Calculated properties

Within ωB97M-V//ωB97X-D3(BJ), the unimolecular decomposition of AsOF3(g) to AsOF2(g) and F(g) (remark: not checked against measurements; unsure, as CCSD(T) disagrees) is found to have a BDE(0 K) of 4.25 eV.
W hopping between interstitial positions in tetragonal dimolybdenum nitride in I41/amd was studied in r²SCAN, where its net Bader charge of the W atom in the transition state equals 0.43 e, its magnetic moment of W at the transition state equals 0.0 μB, its V_rel (saddle point) equals 23.4 Å³, its shortest W–N separation in the transition-state geometry equals 2.04 Å and its shortest W–Mo separation in the transition-state geometry equals 2.30 Å.
Within r²SCAN+rVV10//rev-vdW-DF2, the reaction Ru(CH2CHCHCH)(PhEt)* → Ru(PhEt)* + CH2CHCHCH* on Ru(10-11) (PhEt: ethylbenzene) (remark: the same calculation in rev-vdW-DF2 missed its lab check; the saddle has no imaginary mode on a rigid slab; the barrier may be too low, as DFT didn't follow the whole path) is found to have an energy barrier for the surface reaction from the adsorbed initial state of 0.28 eV.
The reaction CF3C2H4SH → C3H4F3S* + H* (by S-H scission, opening one of the surface's Si-O bonds) on amorphous SiO2 with 4.1 OH/nm² (surface cell area 1.45 nm², p = 10 Pa) was studied in transition-state theory on r²SCAN+rVV10 (remark: this method missed its lab check on sticking probabilities; a lower path may exist; one patch of a glass that a learned potential made; the product can fall back, so it assumes a further step that takes 1 s; the slab has a lower form; with estimated vibrations), where its log10 of the net rate per site in s⁻¹ at 150 °C, ignoring competing reactions equals -10.5, its log10 of the net rate per site in s⁻¹ at 250 °C, ignoring competing reactions equals -9.8, its log10 of the net rate per site in s⁻¹ at 350 °C, ignoring competing reactions equals -10.5 and its log10 of the net rate per site in s⁻¹ at 450 °C, ignoring competing reactions equals -11.0.
Within HSE, Si_db + F (site back-bonded to three Si) near the interface of a HfO2 film on a Si(001) substrate (0.6 Å beneath the top (001) surface of Si in contact with HfO2, interface 1) (remark: one site in one model) is found to have a total spin moment in charge state 0 of 0.00 μB, a nearest-neighbour distance of the F atom (F–Si), q = 0 of 1.614 Å and an IAO charge of the F atom, charge state 0 of -0.53 e.
Within PW6B95-D3(BJ)//ωB97X-D3(BJ), the gas-phase ligand exchange MoH2Cp2 + SiH3N(CH3)2 → MoH(N(CH3)2)Cp2 + SiH4 (remark: not checked against measurements) is found to have a 298 K reaction enthalpy of 82.0 kJ/mol.
CPbZr2 MAX phase (at the r2SCAN equilibrium geometry) was studied in r²SCAN with spin–orbit coupling + Boltzmann transport with a constant mean free path (remark: the same calculation in r2SCAN missed its lab check; so anisotropic that a polycrystal's value can lie far from the mean), where its ordinary RH at 295 K (H ∥ a, low-field limit, negative if electron-like) equals -4.98 ×10⁻¹⁰ m³/C, its low-field ordinary Hall coefficient RH at 295 K for B ∥ c equals -2.14 ×10⁻¹⁰ m³/C and its orientation-averaged normal Hall coefficient at 295 K (low field, negative for n-type conduction) equals -4.03 ×10⁻¹⁰ m³/C.
Within HSE06 (partly with r²SCAN force constants) + T-matrix and Boltzmann transport, substitutional Te (Te_{C}) in cubic carbon in Fd-3m (q = +2, n_def = 1 × 10²⁰ cm⁻³, no scattering by free carriers) (remark: the same calculation in r2SCAN missed its lab check on dopants that give free carriers; from a small supercell, whose images affect the defect strongly) is found to have a lattice thermal conductivity reduction at room temperature of 81 % and a 1/κ_defective − 1/κ_pristine at room temperature of 1.6 m K/kW.
an isolated system of one neutral neon atom and one neutral gold atom (lowest-lying state found, unrestricted orbitals) was studied in scalar-relativistic r²SCAN, where its expectation value of S² at a separation of 1.2 Å equals 0.75, its expectation value of S² at a separation of 1.3 Å equals 0.75, its expectation value of S² at a separation of 1.4 Å equals 0.75, its expectation value of S² at a separation of 1.5 Å equals 0.75, its expectation value of S² at a separation of 1.6 Å equals 0.75 and its expectation value of S² at a separation of 1.8 Å equals 0.75.
Within HSE, V_C near the 4H-SiC/SiO2 interface, SiO2 on both polar faces (interface 1: SiO2 on Si-face 4H-SiC(0001), depth in SiC: 3.8 Å, nearest neighbors of site: 4 Si) (remark: one site in one model; shallow levels aren't counted) is found to have a stable charge state q at EF = EV (4H-SiC) of 2 e and a stable charge state at the CBM of 4H-SiC of -2 e.
Within transition-state theory on rev-vdW-DF2//r²SCAN+rVV10, the reaction [C2H3O2]* + Ti(NMe2)4 → NMe2* + [C2H3O2]Ti(NMe2)3 (Ti(NMe2)4 = tetrakis(dimethylamido)titanium) at a full inhibitor layer of acetic acid (bound by AcOH + NH2* → C2H3O2* + NH3; 4.3 per nm²) on amorphous Si3N4 with 4.3 NH2 and 4.3 NH per nm² (1.16 nm² cell, gas at 10 Pa) (remark: not checked against measurements; its edge-sharing tetrahedra may be unusually reactive; one patch of a glass that a learned potential made; the slab has a lower form; with estimated vibrations) is found to have a log10 of the rate constant from the adsorbed state in s⁻¹ at 250 °C of -19.1.
Within binary-encounter-Bethe (BEB) theory on Hartree-Fock orbitals with an ωB97M-V threshold, gaseous HNEtMe (name: ethylmethylamine) (remark: not checked against measurements) is found to have an electron-impact TICS at 10 eV of 0.180 Å², an electron-impact TICS at 12 eV of 0.483 Å², an electron-impact TICS at 15 eV of 1.22 Å², an electron-impact TICS at 20 eV of 3.46 Å², an electron-impact TICS at 30 eV of 6.99 Å² and an electron-impact TICS at 50 eV of 10.1 Å².
A Ga atom (neighbours O at 1.88, 1.90, 1.90, 1.99 and 2.07 Å; nearest metal Ga at 2.91 Å; 3.92 Å from the defect) at an O vacancy (charge +1; the missing O was bonded to 3 Ga; nearest metals Ga at 1.5 Å, Ga at 1.9 Å, Ga at 2.1 Å, Ga at 3.2 Å and Ga at 3.5 Å) in a-InGaO (In:Ga = 1:5) was studied in HSE06 on r²SCAN geometries (remark: a learned potential made the glass; this form is never the stable one in HSE06), where its site-projected s spin magnetisation (PAW sphere) equals 0.002 electrons, its on-site p spin magnetisation within the PAW radius equals 0.002 electrons and its d-projected spin population within the atomic PAW sphere equals 0.001 electrons.
the gas-phase reaction SiH3(NiPr2) → SiH(NiPr2) + H2 was studied in ωB97M(2)//PBE0-D3(BJ) (remark: the same calculation in ωB97M-V missed its lab check), where its single-step barrier height in enthalpy at 298 K equals 258.4 kJ/mol.
A Si atom occupying a Hf lattice site (Si_{Hf}) in monoclinic hafnia in P21/c was studied in r²SCAN, where its nearest-neighbour Si–O distance, charge state +1 equals 1.65 Å, its Δr(Si) from the lattice site, q = +1 equals 0.55 Å, its nearest-neighbour Si–O distance, charge state 0 equals 1.64 Å, its Δr(Si) from the lattice site, q = 0 equals 0.54 Å, its nearest-neighbour Si–O distance, charge state -1 equals 1.66 Å and its Δr(Si) from the lattice site, q = -1 equals 0.62 Å.
Within HSE06 ΔSCF on r²SCAN+rVV10 geometries, an O atom (bonded to C and Co; one of 6 alike) of gaseous tris(acetylacetonato)cobalt (Co(acac)3) (free molecule) is found to have an O 1s binding energy (referenced to the vacuum level, calibrated to one measured line) of 536.61 eV and an oxygen 1s core-electron binding energy shift (ΔCEBE) from O bonded to 2 H in gaseous H2O of -3.29 eV.